Crystal, System, Functional, Remark, Apparent reaction barrier measured from the isolated neutral dangling bond and gaseous HCl [eV]
Ga DB backed by three N atoms near the interface of SiO2 with the polar faces of Al0.25Ga0.75N, "0.6 Å into the Al0.25Ga0.75N from interface 1, the metal face, (0001), of Al0.25Ga0.75N against SiO2, total charge 0, reaction: among the atoms of Ga• + HCl, a step that breaks Ga-Cl, Ga-H, Ga-O and Cl-H and forms Al-Cl and O-H", r2SCAN+rVV10, one path at one site in one model; a more direct path may be much lower; may include a change elsewhere in the stack; not checked against measurements, -0.63